With DFT-r2SCAN, we obtain for tetragonal RhNi<sub>2</sub>Si<sub>3</sub> (space group P4/mmm) a computed band-gap energy of 0.00 eV.